Computed values

Q: What does DFT-PBEsol give for F diffusion along the Σ3 (112)[1-10] symmetric tilt grain boundary in bcc Mo (remark: the same calculation in r2SCAN missed its lab check)?
A: The Q ∥ [1-10] (incl. any defect formation) is 0.84 eV, the Q ∥ [11-1] (incl. any defect formation) is 0.95 eV, the activation energy difference relative to bulk diffusion, along the easiest direction is 0.19 eV and the minimum Qgb plus segregation energy, relative to lattice diffusion is -0.63 eV.

Task: estimate the RPBE//rev-vdW-DF2 result for the reaction cyclo[C(C)CHCHCHCH]* → CHCHCHCHCC* on Rh(100).
Answer: forward barrier Ea,fwd, referenced to the adsorbed reactant 0.82 eV

Q: What does transition-state theory on r2SCAN+rVV10 give for a single Pt atom adsorbed on Ir(111) at a biaxial strain of −3% (remark: not checked against measurements)?
A: The rate constant k_hop(25 °C) per path, easiest direction is 2.5e+07 s⁻¹, the rate constant k_hop(100 °C) per path, easiest direction is 2.3e+08 s⁻¹, the rate constant k_hop(250 °C) per path, easiest direction is 3e+09 s⁻¹ and the rate constant k_hop(400 °C) per path, easiest direction is 1.2e+10 s⁻¹.

Q: What does HSE06 ΔSCF on r2SCAN+rVV10 geometries give for an N atom (in C2H6N; bonded to 2 C, and to Ge of the surface) of the adsorbed product of the step Ti(NMe2)4 → Ti(NMe2)3* + NMe2* on bare Ge(100), with buckled dimers (p(2×2)) (coverage 0.78 per nm²) (remark: not checked against measurements; the product may have lower forms)?
A: The N 1s core-level shift (CLS) referenced to N bonded to 2 C and Ti in a free Ti(NMe2)4 molecule is -0.35 eV.

Task: estimate the DFT-HSE06 result for Be_C–v_C in cubic diamond (carbon) (charge +1, spin 1/2, about Cs symmetry, nucleus: C with 3 C at 1.51 to 1.53 Å and 1 Be at 1.95 Å, 2.67 Å from the atom with the most spin, mean of 2 alike) (remark: may not be the lowest state of this charge).
Answer: A(¹³C) principal value (smallest in magnitude) 18.8 MHz, A(¹³C) principal value (second largest in magnitude) 19.3 MHz, principal ¹³C hyperfine coupling constant of largest magnitude 37.5 MHz and core contribution to A_iso(¹³C) -6.17 MHz

Task: estimate the HSE06 ΔSCF on r2SCAN+rVV10 geometries result for a Hf atom (in C6H17HfN3; bonded to 3 N and C, and to 2 O of the surface) of the adsorbed product of the step O-Hf(NMe2)3* + O → O-Hf(NMe2)2(NMeCH2)* + OH (earlier: Hf(NMe2)4 binds at O-H and loses NMe2 as HNMe2) on hydroxylated (-111) surface of monoclinic HfO2 with 2.3 terminal and 2.3 bridging OH groups per nm² (adsorbed at a surface density of 0.76 × 10¹⁴ per cm²) (remark: its lab check passed, but had no case like this; the product may have lower forms; less sure for a transition metal in a compound).
Answer: Hf 4f7/2 core-level shift with respect to the substrate line -0.74 eV

Task: estimate the rev-vdW-DF2//r2SCAN+rVV10 result for the etch step (*N)SiF3 + HF(g) + NH3(g) → *NH + NH3(g) + SiF4(g) (HF breaking the last Si-N back bond, with NH3 as the proton's relay; once the site has reacted with 2 HF) on F/NH-terminated β-Si3N4(0001) (6.0 F/nm², 6.0 NH/nm²) (simulation cell of 1.50 nm²) (remark: not checked against measurements).
Answer: combined adsorption energy E_ads of both molecules in the pre-reaction complex (negative if favourable) -1.25 eV, E_rxn (non-interacting products minus non-interacting reactants) -0.79 eV, energy of reaction from infinitely separated reactants to surface-bound products prior to desorption -1.45 eV and total desorption energy of the two gaseous products 0.66 eV

Task: estimate the BEEF-vdW on rev-vdW-DF2 geometries result for an ordered monolayer of the carboxylic acid C5H10O2 (R-COOH → RCOO* + H*, R = butyl, H* on a surface anion) on bare tetragonal SrTiO3(001), SrO-ended (remark: this kind of calculation missed its lab check).
Answer: surface coverage giving the lowest energy per molecule, out of 3.3 and 4.95 3.30 molecules/nm²

Task: estimate the HSE06 on r2SCAN geometries result for an O atom (bonded to 2 In and 2 Ga; 3.20 Å from the defect) at interstitial H (charge +1; as a hydroxyl; nearest metals Ga at 2.5 Å, Ga at 2.6 Å, In at 2.8 Å, Ga at 2.8 Å and Ga at 2.8 Å) in amorphous oxide of In and Ga in the atomic ratio 1:5 (remark: such values missed their lab check; a learned potential made the glass; includes a lasting rearrangement of the glass).
Answer: C_Q (e²qQ/h) of ¹⁷O 2.00 MHz

Task: estimate the r2SCAN+rVV10 result for the band of the antisymmetric deformation of CH3 bonded to Si (6 modes per cell) at the reacting site before the step O-SiMe3* + SiH2(NEt2)2 → O-SiH2(NEt2)* + SiMe3(NEt2) (earlier: SiMe3(NMe2) binds at O-H and loses NMe2 as HNMe2) on hydroxylated α-cristobalite SiO2(101) (single silanols, 4.9 OH/nm²) (in-plane cell area of 1.6 nm²) (remark: such values missed their lab check in r2SCAN+rVV10).
Answer: min. harmonic freq. in the band 1434 cm^-1, highest harmonic frequency in the band 1465 cm^-1, harmonic infrared absorption frequency for surface-normal polarisation 1460 cm^-1 and harmonic wavenumber ν̃ probed by an in-plane electric field 1449 cm^-1

Task: estimate the DD-PBE0 on r2SCAN geometries result for an extra Zn atom in amorphous GeO2 (charge +2, Fermi level at mid-gap, mean over cells' lowest sites) (remark: not checked against measurements; a learned potential made the glass).
Answer: solution energy relative to a free Zn atom -3.04 eV

Q: What does LAK with a full core hole on r2SCAN geometries give for the mean spectrum of 8 random O atoms in a-In–Ga–Zn–O with cation ratio In:Ga:Zn = 3:2:1 (quenched structure 7, no defects, broadening of 1 eV, energy axis shifted so the ZnO peak matches experiment) (remark: such values missed their lab check; a learned potential made the glass)?
A: The X-ray absorption onset E_onset at the O K edge (0.25 Mb criterion) is 531.78 eV, the center of gravity of the O K-edge absorption from 528 to 548 eV is 538.52 eV, the location of the 1st of 2 maxima in the O K-edge absorption cross-section is 533.6 eV and the absorption peak position E_peak at the O K edge (peak 2 of 2) is 538.0 eV.

Task: estimate the PBEsol (partly with r2SCAN force constants) + T-matrix and Boltzmann transport result for Pb_Ga in indium gallium zinc oxide (ZnInGaO4) (R3m) (ordered host, 1×10²⁰ defects per cm³ in charge state +1, excluding free-carrier scattering) (remark: the same calculation in r2SCAN missed its lab check on dopants that give free carriers; the defect's scattering is probably a little low; the real, disordered material conducts heat much less well).
Answer: 300 K lattice thermal conductivity k⊥c 19.0 W m-1 K-1 and lattice contribution to the thermal conductivity in the c direction at 300 K 13.9 W m-1 K-1

Q: What does TASK give for As on Si's site near the interface of HfO2/SiO2 on Si0.75Ge0.25(001) strained to Si (3.1 Å into the Si0.75Ge0.25 from interface 1, the upper (001) face of Si0.75Ge0.25 against SiO2) (remark: one site in one model; shallow levels aren't counted)?
A: The stable charge from the valence band maximum to the conduction band minimum of Si0.75Ge0.25 is 1 e.

Q: What does r2SCAN+rVV10//rev-vdW-DF2 give for the reaction Ru(Me-amd)(CO)* → Ru(CO)* + Me-amd* on Ru(10-15) precovered with 11.8 O per nm² (1.35 nm² cell, Me-amd: N,N'-dimethylacetamidinate) (remark: the same calculation in rev-vdW-DF2 missed its lab check on clean surfaces' barriers; the saddle has no imaginary mode on a rigid slab; the search may have missed a lower arrangement of the layer; DFT didn't follow the whole path; it binds differently on the clean surface)?
A: The TS energy shift, covered minus clean surface, gas-referenced is 3.16 eV.

Task: estimate the HISS result for an O vacancy with 2 N in place of 2 O beside it near the interface of amorphous Al2O3 on amorphous InGaZnO4 (d_int = 5.1 Å (in a-Al2O3, from interface #1)) (remark: one site in one model; a metastable level in HSE06; the defect moves or rebonds away from this site; includes a wider rearrangement of the stack; an unsure charge correction; the same calculation in HSE06 missed its lab check).
Answer: defect level (+5/+4) above EV of a-InGaZnO4 3.20 eV